Computed values

When an O atom (neighbours Ga at 1.87 Å (which has 4 O), Zn at 1.95 Å (3 O), Zn at 2.05 Å (4 O), In at 2.38 Å (6 O); 3.64 Å from the defect) at an O vacancy holding one H (charge -1; as H on metal; the missing O was bonded to 1 Ga and 2 Zn; nearest metals Ga at 1.8 Å, Zn at 2.1 Å, Zn at 2.6 Å, In at 2.9 Å and Ga at 3.1 Å) in amorphous InGaZnO4 with a low mass density of 5.53 g cm⁻³ is calculated with r2SCAN meta-GGA (remark: such values missed their lab check; a learned potential made the glass; the structure isn't a minimum in HSE06; it may ionize in a larger cell; metals trap two of the electrons, and in HSE06 such forms are almost never as stable as charge +1; includes a lasting rearrangement of the glass; the sign means little, as η is near 1), the ¹⁷O C_Q is -1.73 MHz and the quadrupole asymmetry parameter η is 0.92. We ran PBEsol ΔSCF on r2SCAN+rVV10 geometries on an N atom (in C6H16NSi; bonded to 2 C and Si; accepting an H bond from O) of reacted SiH3(NiPr2) (split into C6H16NSi (on O) and H (on Si)) on SiO2 (amorphous, 4.1 surface OH per nm²) (surface coverage 0.69 nm⁻²) (remark: its lab check passed, but had no case like this; one small patch, and a learned potential made the glass; the surface is metastable, as it has a lower form; other products may be lower) and found that its N 1s core-level binding energy (CLBE, from the surface's pre-adsorption vacuum level, aligned to one measured peak) is 404.43 eV. When the reaction MoCl5 → MoCl4* + Cl* at a full inhibitor layer of isopropanol (bound by iPrOH → C3H7O* + ½ H2; 3.9 per nm²) on bare Mo(110) (1.54 nm² cell, gas at 10 Pa) is calculated with transition-state theory on optB88-vdW//r2SCAN+rVV10 (remark: not checked against measurements; other bonds change too; the inhibitors move aside, over an unknown barrier; with estimated vibrations), the log10 of the backward rate constant (s⁻¹) at 400 °C is 11.8 and the log10 of forward reaction events per site per second at 400 °C, disregarding the reverse reaction is 4.1. When the reaction NO* → N* + O* on Ru(10-15) is calculated with harmonic transition-state theory on r2SCAN+rVV10//rev-vdW-DF2 (remark: the same calculation in rev-vdW-DF2 missed its lab check on barriers), the log10(k1/s⁻¹), forward step, T = 200 °C is 12.6, the log10(k1/s⁻¹), forward step, T = 300 °C is 12.7, the log10(k1/s⁻¹), forward step, T = 400 °C is 12.7 and the log10 of the backward rate constant in site⁻¹ s⁻¹ at 300 °C and unit coverages is -6.7. We ran RPBE at r2SCAN's lattice on the C-H pair (C_{O}–H_{i}) in m-HfO2 (charge +3, at a 3-fold site of O, C1 symmetry, local vibrational mode: the highest of 5, mainly a stretch of C-H) and found that its harmonic frequency ω is 3103 cm-1. When an As interstitial defect (As_{i}) in Si-I (charge 0, spin 1/2, about Cs symmetry, nucleus: As with 3 Si at 2.27 to 2.71 Å, part of the defect and with the most spin) is calculated with PBEsol on HSE06 geometries, the CQ(⁷⁵As) is 103 MHz and the spin density integrated over the atom's Voronoi cell is 0.292 electrons. We ran HSE06 on r2SCAN geometries on a Zn atom (bonded to 4 O; 3.29 Å from the defect) at an O vacancy holding one H (charge -1; as H on metal; the missing O was bonded to 1 In, 1 Ga and 1 Zn; nearest metals Ga at 1.4 Å, In at 1.8 Å, Zn at 2.2 Å, In at 3.2 Å and Zn at 3.3 Å) in a-InGaZnO (In:Ga:Zn = 4:2:3) (remark: such values missed their lab check; a learned potential made the glass; it may ionize in a larger cell; metals trap two of the electrons, and in HSE06 such forms are almost never as stable as charge +1) and found that its ⁶⁷Zn C_Q is -22.8 MHz. When an O atom (bonded to 4 Ga; 3.09 Å from the defect) at an O vacancy holding one H (charge -1; as H on metal; the missing O was bonded to 3 Ga; nearest metals Ga at 1.7 Å, Ga at 1.8 Å, Ga at 2.5 Å, Ga at 3.0 Å and Ga at 3.7 Å) in Ga2O3 (amorphous) is calculated with LAK on r2SCAN geometries (remark: such values missed their lab check; a learned potential made the glass; metals trap two of the electrons, and in HSE06 such forms are almost never as stable as charge +1), the ¹⁷O C_Q is -3.07 MHz. When cubic Laves phase LaPt2 (after r2SCAN structural relaxation) is calculated with r2SCAN meta-GGA, the product of bulk resistivity and electron mean free path, ρ₀λ, for constant mean free path is 25.5 ×10⁻¹⁶ Ω m². When an O vacancy with added N near the interface of amorphous HfO2 on amorphous In3GaZn2O8 (0.0 Å into the amorphous HfO2 from interface 2) is calculated with r2SCAN meta-GGA (remark: one site in one model; includes a wider rearrangement of the stack; a lower structure may be missing; not checked against measurements), the ΔE_pass relative to N2 molecules, EF at mid-gap of a-In3GaZn2O8 (negative = exothermic) is 2.50 eV and the passivation energy relative to NH3 less 3/2 H2, EF at midgap of amorphous In3GaZn2O8 (negative if exothermic) is 3.49 eV. When a vacancy on N's site in β-Si3N4 (P63/m) (2c (on the threefold axis) N site, charge +1, no free-carrier scattering, 1e20 defects/cm³, 300 K, relaxation-time approximation) is calculated with r2SCAN + T-matrix and Boltzmann transport (remark: this method missed its lab check on dopants that give free carriers; the defect's scattering is probably a little low; this method makes the pure crystal's conductivity far too high; a lower structure may have been missed; this charge state may not be the stable one), the 50% accumulation frequency of the lattice thermal conductivity is 3.3 THz and the mean free path below which phonons carry 50% of the heat is 380 nm. When a Zn atom (bonded to 4 O; 2.38 Å from the defect) at an O vacancy holding two H (charge +2; as one H on metal and a hydroxyl; the missing O was bonded to 1 In and 3 Zn; nearest metals Zn at 1.9 Å, Zn at 2.2 Å, In at 2.3 Å, Zn at 2.8 Å and Zn at 3.1 Å) in indium zinc oxide (amorphous, 1 In per 5 Zn) is calculated with HSE06 on r2SCAN geometries (remark: such values missed their lab check; a learned potential made the glass), the ⁶⁷Zn C_Q is 20.5 MHz. We ran transition-state theory on optB88-vdW//r2SCAN+rVV10 on the reaction O-H* + AlMe3 → O-AlMe2* + CH4 (AlMe3 = trimethylaluminium) at a full inhibitor layer of bis(dimethylamino)dimethylsilane (bound by SiMe2(NMe2)2 + H* → SiC4H12N* + C2H7N; 1.8 per nm²), less one molecule per cell, on amorphous Al2O3 with 7.2 OH per nm² (1.11 nm² cell, gas at 10 Pa) (remark: not checked against measurements; one patch of a glass that a learned potential made; the slab has a lower form; with estimated vibrations) and found that its Arrhenius activation energy for reaction from the adsorbed state (250 °C) is 0.79 eV, its log k (base 10, k in s⁻¹) for the surface reaction from the adsorbed state at 250 °C is 5.5, its log10 of the backward rate constant (s⁻¹) at 250 °C is -7.9, its Arrhenius activation energy for desorption of the gaseous product at 250 °C is 0.23 eV, its 250 °C desorption rate constant of the gaseous product, as log10(k/s⁻¹) is 10.9 and its log10 of the reactive sticking probability at 250 °C is 0.0. We ran r2SCAN+rVV10 on Ti-substituted Pbca Hf0.5Zr0.5O2 (antipolar orthorhombic), Ti/(all cations) = 6.25% (coherent with the (111) plane of the polar phase at -3% biaxial strain, in its own most stable orientation, one SQS supercell (Hf15Zr15Ti2O64)) and found that its V per cation is 31.90 Å³ and its average biaxial film stress σf (compressive negative) is -12.5 GPa. When the gas-phase dissociation TiCp2Cl2⁺ → TiCpCl2⁺ + Cp is calculated with ωB97M-V//ωB97X-D3(BJ) (remark: not checked against measurements), the E_diss at 0 K is 1.81 eV. When the ligand dissociation step Rh(acac)(CO)2(ad) → acac(ad) + Rh(CO)2(ad) on the (211) facet of Rh (acac: acetylacetonate) is calculated with harmonic transition-state theory on optB88-vdW//rev-vdW-DF2 (remark: the same calculation in rev-vdW-DF2 missed its lab check on barriers), the log10(k1/s⁻¹), forward step, T = 200 °C is 8.8, the log10(k1/s⁻¹), forward step, T = 300 °C is 9.4, the log10(k1/s⁻¹), forward step, T = 400 °C is 9.9, the log10 of the backward rate constant in site⁻¹ s⁻¹ at 300 °C and unit coverages is 7.7 and the log10 of the reactive sticking probability at 300 °C is 0.0. When Zr replacing Sc (Zr_{Sc}) in Al3Sc (Pm-3m, #221) is calculated with LAK + defect scattering theory (remark: not checked against measurements), the Δρ0/c in the dilute limit is 1.69 μΩ cm per at.%. When C_S defect in a free-standing 1T-ZrS2 monolayer is calculated with r2SCAN+rVV10 with spin–orbit coupling (remark: one charge is never the lowest in HSE06 (negative U); such values missed their lab check), the (2+/1+) thermodynamic transition level above the valence band edge is 0.45 eV, the (2+/1+) thermodynamic transition level below the conduction band edge is 1.04 eV, the defect level ε(+2/+1) with respect to the vacuum level is -6.31 eV, the (1-/2-) thermodynamic transition level above the valence band edge is 0.77 eV, the (1-/2-) thermodynamic transition level below the conduction band edge is 0.72 eV and the defect level ε(-1/-2) with respect to the vacuum level is -5.99 eV. We ran RPBE//rev-vdW-DF2 on the reaction Al(Me-amd)* → Al* + Me-amd* on Al-terminated RuAl(100) (Me-amd: N,N'-dimethylacetamidinate) and found that its ETS − EIS, with the adsorbed reactant as initial state is 0.02 eV. We ran RPBE on a single Cu adatom on Cu(100) under 1.5% of biaxial tension (remark: the same calculation in r2SCAN+rVV10 missed its lab check on metal adatoms) and found that its adatom adsorption energy E_ads (gas-phase atom as zero, negative if bound) is -2.528 eV.